Calculated properties

r²SCAN predicts that the (110) antiphase boundary in gallium(III) antimonide (GaSb) (space group F-43m) (remark: not checked against measurements) has a fault energy per unit area of 197 mJ/m². transition-state theory on rev-vdW-DF2//r2SCAN+rVV10 predicts that (1,3-cyclohexadiene)(p-cymene)ruthenium adsorbed on a full inhibitor layer of aniline (bound by aniline → C6H6N* + ½ H2; 1.9 per nm²), less one molecule per cell, on bare Ru(0001) (1.57 nm² cell) (remark: not checked against measurements; crowded by its periodic images; with estimated vibrations) has an Ea(molecular desorption, 250 °C) in the Arrhenius rate law of 2.35 eV, a 150 °C rate constant for desorption as the intact molecule, as log10(k/s⁻¹) of -8.3, a 250 °C rate constant for desorption as the intact molecule, as log10(k/s⁻¹) of -2.9 and a 350 °C rate constant for desorption as the intact molecule, as log10(k/s⁻¹) of 0.7.